Simulation summary

1. amorphous InGaZnO4, O atom (bonded to 1 In, 1 Ga and 1 Zn at 1.80 to 2.21 Å), defect-free, quenched sample 3: HSE06 on r2SCAN geometries (remark: such values missed their lab check; a learned potential made the glass) ¹⁷O quadrupolar coupling constant C_Q -5.76 MHz